DFT results

akdalaite (HAl5O8), Zn at the Al position (Zn_Al) (site 2 of 3), 1 of 10 replaced
functional: hybrid DFT (HSE06)
calculated width of the largest electronic gap close to E_F: 5.527 eV
calculated HOMO-LUMO energy gap ΔE_HL: 0.000 eV
net spin magnetic moment per cell: 1 Bohr magnetons
largest single-site spin moment (m_max): 0.257 Bohr magnetons

HgZnTe2 (space group R3m), (11-20) surface, 4.4 Å film
functional: HSEsol
calculated minimum direct band gap: 2.465 eV

monoclinic AlNbO4 (1 0 0) surface, 5.8 Å thick layer
functional: DFT (PBE)
calculated E_gap: 3.59 eV

zincblende CdSe (1 1 0) surface (space group F-43m), 8.6 Å thick layer
functional: hybrid DFT (HSE06)
ionization energy: 6.27 eV
experimental value: CdSe (phase not stated): ionisation energy 6.62 eV (single crystal, (110) face, 1x1 surface)

beta-Ga2Se3 (0 1 0) surface, 17.5 Å thick layer
functional: PET-OMat-S (machine-learned potential)
surface energy: 0.28 J/m^2

orthorhombic ordered Ge0.5Si0.5O2 (1 1 0) surface (space group C2221), 5.0 Å thick layer
functional: HSE06@PBE
conduction band minimum below the vacuum level: 3.56 eV

GeSb2Se2Te2, neutral Se vacancy (V_Se) (next to 3 Sb) in a sheet, 28-atom host supercell
functional: rVV10
remark: doubtful
ionization energy: 5.89 eV

zinc-blende GaN (space group F-43m), (110) surface, 6.4 Å film
functional: DFT (LDA)
ionization energy: 6.18 eV
experimental value: GaN (P63mc): ionisation energy 7.5 eV (p-type; sum of electron affinity and band gap)

tetragonal ScAu2 (1 0 0) surface (space group I4/mmm), 3.5 Å thick layer
functional: DFT (r2SCAN)
work function: 4.29 eV

MoSi2-type Ti2Zn (space group I4/mmm), neutral Zn vacancy (V_Zn), 27-atom host supercell
functional: DFT (PBEsol)
DOS within ~0.4 eV of E_F: 0.949 states/eV per atom

GeSe, atomically thin sheet
functional: hybrid DFT (HSE06)
calculated E_gap: 1.60 eV

W2S3Se (space group Pm)
functional: rev-vdW-DF2
calculated E_gap: 0.98 eV

orthorhombic MgZnCd2O4 (space group Cmc21)
functional: DFT (PBEsol)
average volume per atom: 13.9 Å³/atom

T′-La2CuO4 (1 0 0) surface (space group I4/mmm), 7.9 Å thick layer
functional: DFT (PBEsol)
surface energy: 1.08 J/m^2

MnNiCl4, In at the Mn position (In_Mn) in a sheet, dopant: In, 16.7%
functional: DFT (PBE)
net spin magnetic moment per cell: 36 Bohr magnetons
largest single-site spin moment (m_max): 4.614 Bohr magnetons

monoclinic TaWSe4 (space group C2/m)
functional: MACE-MPA-0 (machine-learned potential)
remark: doubtful: it includes the strain energy of another functional's geometry
heat of formation: -0.67 eV per atom